At the r²SCAN level, a single Ga impurity in porous organosilicate glass (SiCOH) with methyl groups numbering two-thirds of the Si atoms (total charge +1, sample mean over the set of cells) (remark: the glass is a bond-switching model) shows a Bader atomic charge of Ga at the TS of the hop of 0.85 e, a M_tot at the migration TS of 0 Bohr magnetons, a distance from Ga to its nearest atom at the transition state of migration of 2.25 Å and a strain energy of the glass at the transition state of migration of 0.59 eV.